First-principles data

manganese sulfide (Cmc21), selenium at the sulfur position, 1 in 16; HSE06; calculated width of the largest electronic gap close to EF 3.604 eV; calculated energy gap between occupied and unoccupied states 3.604 eV; total magnetic moment per cell 0.000 μB; maximum local spin moment 4.221 μB
Sc2GaAlN4 (11-20) surface (P3m1), 6.6 Å film; PET-MAD-S 1.6 (machine-learned potential); surface energy per unit area 1.61 J/m^2
ScYAlN3 (Cc); PET-OMAD-S (machine-learned potential); bulk elastic modulus 145 GPa
zinc metasilicate (Cm), neutral oxygen-site vacancy (site 1 of 6), 40-atom cell, from the pure elements; PBE (remark: doubtful: the cells may differ in a second way, such as a distortion that only some of them made, so their differences needn't come from the stated change); formation energy E_f 5.08 eV